interphase-boundary diffusion of Cl along coincidence-matched Rh(111)/β-Si<sub>3</sub>N<sub>4</sub>(0001) (matched at 25:3 surface cells, rotated by 30°, Si3N4 strained by 2% and 2%) was studied in r²SCAN (remark: this method missed its lab check; an idealized interface), where its Cl_Rh–V_Rh pair migration barrier along [-101] equals 3.22 eV, its Cl_Rh–V_Rh pair migration barrier along [1-21] equals 3.22 eV, its Cl interstitial(cy) migration barrier along [-101] equals 2.90 eV and its Cl interstitial(cy) migration barrier along [1-21] equals 2.90 eV.